Computed values

[PBEsol] rock salt ZnO with Na on 4.17% of the cation sites and Sc on 4.17% of the cation sites, stress-free, one quasi-random Zn44Na2Sc2O48 cell (remark: not checked against measurements): lattice parameter a = 4.282 Å
[r2SCAN + transition-state theory with a kT/h prefactor] V_N near the Si3N4/GaN interface on the polar faces of GaN, 1.2 Å into the amorphous Si3N4 from interface 1, the Ga face, (0001), of GaN against Si3N4, total charge +2, reaction: H in the N vacancy → the vacancy + H on a nearby anion (remark: one path at one site in one model; a higher saddle may be missing; more than one step, with one saddle converged; the products have a lower arrangement; not checked against measurements): log10 of the ZPE-corrected reverse rate constant in s⁻¹ at 125 °C = -17.0, log10 of the ZPE-corrected reverse rate constant in s⁻¹ at 400 °C = -4.5